crystal, space group, theory, volume [Å³ per atom]
CrInCs2I3Cl3, "Fmm2, no. 42", MACE-MPA-0 (machine-learned potential), 39.2
Mg4Se3O, "Pm-3m, no. 221", GGA-PBEsol, 18.0
Ni2CoMn, "I4/mmm, no. 139", GGA-PBEsol, 10.6
CoCuAl12, Cmmm, r²SCAN, 14.8